Simulation summary

Si(100)-(2×1), with one F on each dimer atom, etch step F2(g) → F (on a further Si and a further Si) + F (on a further Si), with the surface's Si-Si parted (the first reaction of F2 near the C-Si back bond of (*Si)CF3; once the site has reacted with 2 F2; C in place of the reacting Si atom), 1.18 nm² cell by r²SCAN+rVV10 (remark: the saddle may be that of another motion; so low a frequency is only rough) => TS imaginary frequency (lower bound) 63 cm⁻¹